Computed values

Calculations on Pn-3m SiC2N4(110) on R3m RbIO3(11-20) with r²SCAN+rVV10 yield a W_sep of 0.27 J/m^2, a smallest cross-interface atomic separation of 1.66 angstrom and an interface dipole (ID) of 0.82 eV.
Calculations on the InGaS3 homobilayer with r²SCAN+rVV10 (remark: this method failed a lab check: work of separation) yield a work of separation W_sep of 0.261 J/m^2.
Calculations on La2O2S(0001) [P-3m1]/Al4C3(0001) [R-3m] with r²SCAN+rVV10 yield a W_sep of 0.62 J/m^2, a smallest cross-interface atomic separation of 1.99 angstrom and an interface dipole (ID) of -0.79 eV.
With r²SCAN+rVV10, we obtain for CdSnP2(110) [I-42d]/InGaP2(100) [P-4m2] [zincblende (110)] a W_sep of 1.75 J/m^2, a min. cross-interface atomic distance of 2.34 angstrom and an interfacial dipole step Δ_dip of -0.20 eV.
Calculations on ScPdSb(110) [F-43m]/MgF2(110) [P42/mnm] with r²SCAN+rVV10 yield a W_sep of 1.27 J/m^2, a smallest cross-interface atomic separation of 2.05 angstrom and an interface dipole (ID) of -0.08 eV.
Calculations on Al2O3(0001) (corundum structure) covered by Cu(001) with r²SCAN+rVV10 (remark: this method failed a lab check: a work of adhesion's change between two substrates) yield a W_sep of 1.26 J/m^2, a metal–substrate work of adhesion Wa (not exceeding 2σ_metal) of 1.26 J/m^2 and a Young's contact angle of 112 degrees. In the lab, Cu on Al2O3 (α) shows a work of adhesion of 0.475 J/m² (solid metal, hydrogen atmosphere, high temperature, contact angle).
With r²SCAN+rVV10, we obtain for Zn(0001) [P63/mmc]/Au(111) [Fm-3m] a W_sep of 1.87 J/m^2, a smallest cross-interface atomic separation of 2.66 angstrom and a contact potential difference of -1.05 eV.
With r²SCAN+rVV10, we obtain for VH2(111) [Fm-3m]/Ag2BaS2(0001) [P-3m1] (remark: this method failed a lab check: work of separation) a W_sep of 0.78 J/m^2.
With r²SCAN+rVV10, we obtain for Pnma Tl2BeF4(100) on Fd-3m MgAl2O4(111) a W_sep of 2.16 J/m^2, a smallest cross-interface atomic separation of 1.85 angstrom and an interface dipole (ID) of 1.13 eV.
Calculations on I4/mmm XeF2(101) on Fm-3m SrO(100) with r²SCAN+rVV10 yield a W_sep of 0.45 J/m^2, a smallest cross-interface atomic separation of 2.56 angstrom and an interface dipole (ID) of 1.32 eV.
With r²SCAN+rVV10, we obtain for Y4C5(010) [Pbam]/Mg2Sn(110) [Fm-3m] (remark: this method failed a lab check: work of separation) a W_sep of 1.63 J/m^2.
With r²SCAN+rVV10, we obtain for Cu2ZnGeTe4(001) [I-4]/Sr3Ti2O7(001) [I4/mmm] a W_sep of 0.88 J/m^2, a smallest cross-interface atomic separation of 1.78 angstrom and an interface dipole (ID) of 2.63 eV.